Calculated properties

According to HSE, Al_Si at the MoSi₂(110)/Si(001) interface (impurity sheet density 1.12×10¹⁴ cm⁻²) (remark: an idealized interface; the same calculation in r2SCAN failed its lab check) has an energy with respect to the main interfacial site when replacing Si in the silicon interior of 1.69 eV, a solute energy relative to the main interface site (Si site, third atomic layer on the Si side) of 0.66 eV, an energy at the Si site in the second atomic layer of MoSi₂ relative to the main interface site of 0.00 eV and an E_rel (Si site, MoSi₂ interior, main interface site = 0) of 0.47 eV. According to r²SCAN, the Ge/Si(110) heterojunction with Mg on an interfacial Ge or Si site (impurity sheet density 1.59×10¹⁴ cm⁻²) has an energy with respect to the main interfacial site when replacing Ge in the first atomic layer of germanium of 0.22 eV, a substitutional impurity energy in the second atomic plane of germanium, referenced to the principal interface site of 0.00 eV and an energy with respect to the main interfacial site when replacing Ge in the germanium interior of -0.08 eV.